{"compound": "Ga4AuPt2", "space_group": "C2/m", "method": "r²SCAN", "reflectivity for light of wavelength 450 nm [%]": 47, "reflectivity for light of wavelength 550 nm [%]": 51, "reflectivity for light of wavelength 633 nm [%]": 59, "reflectivity for light of wavelength 650 nm [%]": 61}
{"compound": "Ti4ZnC2Bi", "space_group": "P-6m2", "method": "r²SCAN", "reflectivity for light of wavelength 450 nm [%]": 45, "reflectivity for light of wavelength 550 nm [%]": 49, "reflectivity for light of wavelength 633 nm [%]": 52, "reflectivity for light of wavelength 650 nm [%]": 53}
{"compound": "Sc6Zn5Ge", "space_group": "Cmmm", "method": "r²SCAN", "reflectivity for light of wavelength 450 nm [%]": 47, "reflectivity for light of wavelength 550 nm [%]": 52, "reflectivity for light of wavelength 633 nm [%]": 55, "reflectivity for light of wavelength 650 nm [%]": 55}
{"compound": "Ag4ScLa5", "space_group": "P4/mmm", "method": "r²SCAN", "reflectivity for light of wavelength 450 nm [%]": 49, "reflectivity for light of wavelength 550 nm [%]": 53, "reflectivity for light of wavelength 633 nm [%]": 53, "reflectivity for light of wavelength 650 nm [%]": 54}
{"compound": "CoSn-type PbRh", "method": "r²SCAN", "reflectivity for light of wavelength 450 nm [%]": 46, "reflectivity for light of wavelength 550 nm [%]": 58, "reflectivity for light of wavelength 633 nm [%]": 61, "reflectivity for light of wavelength 650 nm [%]": 62}
{"compound": "IrNiMg", "space_group": "Imma", "method": "r²SCAN", "reflectivity for light of wavelength 450 nm [%]": 63, "reflectivity for light of wavelength 550 nm [%]": 68, "reflectivity for light of wavelength 633 nm [%]": 68, "reflectivity for light of wavelength 650 nm [%]": 68}
{"compound": "InNi3As", "space_group": "Pmmn", "method": "r²SCAN", "reflectivity for light of wavelength 450 nm [%]": 45, "reflectivity for light of wavelength 550 nm [%]": 46, "reflectivity for light of wavelength 633 nm [%]": 52, "reflectivity for light of wavelength 650 nm [%]": 54}
{"compound": "GaPd6La2Si", "space_group": "Pmmn", "method": "r²SCAN", "reflectivity for light of wavelength 450 nm [%]": 46, "reflectivity for light of wavelength 550 nm [%]": 52, "reflectivity for light of wavelength 633 nm [%]": 58, "reflectivity for light of wavelength 650 nm [%]": 58}
{"compound": "Ag8Al2Sn", "space_group": "C2/m", "method": "r²SCAN", "reflectivity for light of wavelength 450 nm [%]": 66, "reflectivity for light of wavelength 550 nm [%]": 68, "reflectivity for light of wavelength 633 nm [%]": 72, "reflectivity for light of wavelength 650 nm [%]": 72}
{"compound": "NiMn3", "space_group": "Fm-3m", "method": "r²SCAN", "reflectivity for light of wavelength 450 nm [%]": 50, "reflectivity for light of wavelength 550 nm [%]": 47, "reflectivity for light of wavelength 633 nm [%]": 40, "reflectivity for light of wavelength 650 nm [%]": 39}
{"compound": "AlW6V2", "space_group": "C2/m", "method": "r²SCAN", "reflectivity for light of wavelength 450 nm [%]": 54, "reflectivity for light of wavelength 550 nm [%]": 58, "reflectivity for light of wavelength 633 nm [%]": 59, "reflectivity for light of wavelength 650 nm [%]": 59}
{"compound": "SnGaMgS4", "space_group": "Imma", "method": "r²SCAN", "reflectivity for light of wavelength 450 nm [%]": 25, "reflectivity for light of wavelength 550 nm [%]": 21, "reflectivity for light of wavelength 633 nm [%]": 19, "reflectivity for light of wavelength 650 nm [%]": 18}
{"compound": "Au3Ca4As", "space_group": "I4/mmm", "method": "r²SCAN", "reflectivity for light of wavelength 450 nm [%]": 57, "reflectivity for light of wavelength 550 nm [%]": 62, "reflectivity for light of wavelength 633 nm [%]": 60, "reflectivity for light of wavelength 650 nm [%]": 59}
{"compound": "Zn5Al3", "space_group": "R-3m", "method": "r²SCAN", "reflectivity for light of wavelength 450 nm [%]": 82, "reflectivity for light of wavelength 550 nm [%]": 74, "reflectivity for light of wavelength 633 nm [%]": 80, "reflectivity for light of wavelength 650 nm [%]": 82}
{"compound": "CeCoOs", "space_group": "Imma", "method": "r²SCAN", "reflectivity for light of wavelength 450 nm [%]": 59, "reflectivity for light of wavelength 550 nm [%]": 60, "reflectivity for light of wavelength 633 nm [%]": 61, "reflectivity for light of wavelength 650 nm [%]": 61}
{"compound": "Y2Rh2In3", "space_group": "C2/m", "method": "r²SCAN", "reflectivity for light of wavelength 450 nm [%]": 50, "reflectivity for light of wavelength 550 nm [%]": 45, "reflectivity for light of wavelength 633 nm [%]": 46, "reflectivity for light of wavelength 650 nm [%]": 48}
{"compound": "Ag2NbZrGe4", "space_group": "P4mm", "method": "r²SCAN", "reflectivity for light of wavelength 450 nm [%]": 54, "reflectivity for light of wavelength 550 nm [%]": 59, "reflectivity for light of wavelength 633 nm [%]": 59, "reflectivity for light of wavelength 650 nm [%]": 60}
{"compound": "Al4IrY2Ge2", "space_group": "I4/mmm", "method": "r²SCAN", "reflectivity for light of wavelength 450 nm [%]": 45, "reflectivity for light of wavelength 550 nm [%]": 43, "reflectivity for light of wavelength 633 nm [%]": 42, "reflectivity for light of wavelength 650 nm [%]": 44}
{"compound": "AlZnNb", "space_group": "Imma", "method": "r²SCAN", "reflectivity for light of wavelength 450 nm [%]": 51, "reflectivity for light of wavelength 550 nm [%]": 52, "reflectivity for light of wavelength 633 nm [%]": 52, "reflectivity for light of wavelength 650 nm [%]": 52}
{"compound": "GaPtSrBa", "space_group": "R3m", "method": "r2SCAN+rVV10", "reflectivity for light of wavelength 450 nm [%]": 47, "reflectivity for light of wavelength 550 nm [%]": 47, "reflectivity for light of wavelength 633 nm [%]": 55, "reflectivity for light of wavelength 650 nm [%]": 57}
{"compound": "SnPt3Sc2", "space_group": "P-3m1", "method": "r²SCAN", "reflectivity for light of wavelength 450 nm [%]": 33, "reflectivity for light of wavelength 550 nm [%]": 48, "reflectivity for light of wavelength 633 nm [%]": 57, "reflectivity for light of wavelength 650 nm [%]": 59}
{"compound": "Zn3AgRb4F12", "space_group": "Im-3m", "method": "r²SCAN", "reflectivity for light of wavelength 450 nm [%]": 3, "reflectivity for light of wavelength 550 nm [%]": 3, "reflectivity for light of wavelength 633 nm [%]": 3, "reflectivity for light of wavelength 650 nm [%]": 4}
{"compound": "Sc2WIr5B2", "space_group": "P4/mbm", "method": "r²SCAN", "reflectivity for light of wavelength 450 nm [%]": 52, "reflectivity for light of wavelength 550 nm [%]": 56, "reflectivity for light of wavelength 633 nm [%]": 54, "reflectivity for light of wavelength 650 nm [%]": 54}
{"compound": "AuSr2GeSi2", "space_group": "Fmmm", "method": "r²SCAN", "reflectivity for light of wavelength 450 nm [%]": 45, "reflectivity for light of wavelength 550 nm [%]": 42, "reflectivity for light of wavelength 633 nm [%]": 40, "reflectivity for light of wavelength 650 nm [%]": 40}